formula & symmetry & functional & formation energy from the elements [eV/atom] \\
\hline
BaIn$_4$Pb$_4$ & I4/mmm & r2SCAN meta-GGA & -0.18 \\
InVO$_4$ & Cmcm & r2SCAN+rVV10 & -2.31 \\
Lu4NiGa12 & Im-3m & r2SCAN meta-GGA & -0.54 \\
NaAl2B4 & Immm & DFT (PBEsol) & 0.06 \\
Na$_2$Be$_3$Al$_2$F$_{14}$ & P$\bar{1}$ & r2SCAN+rVV10 & -3.57 \\
skutterudite Ge$_3$Ir$_2$S$_3$ & - & r2SCAN meta-GGA & -0.59 \\
FeRhAl2 & I4/mmm & r2SCAN meta-GGA & -0.68 \\
Y2Zn3P4 & P3m1 & r2SCAN meta-GGA & -1.00 \\
half-Heusler YNiBi & - & r2SCAN meta-GGA & -0.76 \\
CuIn$_2$Se$_3$Br & P1 & r2SCAN+rVV10 & -0.60 \\
HfTc2Si & Fm-3m & r2SCAN meta-GGA & -0.44 \\
KSrTaO4 & P4/nmm & r2SCAN+rVV10 & -3.06 \\
Hf$_6$PtAl$_2$ & P$\bar{6}$2m & r2SCAN meta-GGA & -0.52 \\
chalcopyrite BeSiAs$_2$ & - & r2SCAN meta-GGA & -0.30 \\
TiMo2 & I4/mmm & r2SCAN+D4 & -0.14 \\
MgSc$_2$S$_4$ thiospinel & - & r2SCAN meta-GGA & -2.06 \\